Simulation summary

crystal & space group & case & functional & result \\
\hline
TaNb2 & Cmmm & neutral Ta-on-Nb antisite (next to 4 Nb and 4 Ta), 24-atom cell & PBEsol & DOS within ~0.4 eV of E$_F$ 1.343 states/eV per atom \\
titanium monosilicide & Cmmm & (100) surface, thickness t = 5.4 Å & HSE06 & DOS within ~0.2 eV of E$_F$ 0.423 states/eV per atom \\
SrMg$_2$P$_2$O$_8$ & P$\bar{3}$ & (10$\bar{1}$1) surface, thickness t = 11.8 Å & r2SCAN & specific surface energy 0.54 J/m² \\
Sr3NiAg & P-1 & - & r2SCAN & DOS within ~0.4 eV of E$_F$ 0.822 states/eV per atom \\